Task: estimate the transition-state theory on rev-vdW-DF2//r2SCAN+rVV10 (no better than guessing on published processes) result for the initial uptake of HfI4 after the inhibitor acetic acid (100 Pa; a full layer wherever it stays) on clean W(110) vs. a-Si3N4, σ(NH2) = 4.3 nm⁻², σ(NH) = 4.3 nm⁻² (precursor pressure of 10 Pa) (remark: this method missed its lab check on sticking probabilities; first steps on ideal surfaces, not a film's selectivity; one patch of a glass that a learned potential made; the slab has a lower form; this approach missed its lab check on selectivity; uptake on Si3N4 may be too low; uptake on W(110) may be too low).
Answer: base-10 logarithm of the uptake rate on W(110) relative to Si3N4 at 150 °C -39.7, base-10 logarithm of the uptake rate on W(110) relative to Si3N4 at 250 °C -32.0 and base-10 logarithm of the uptake rate on W(110) relative to Si3N4 at 350 °C -26.8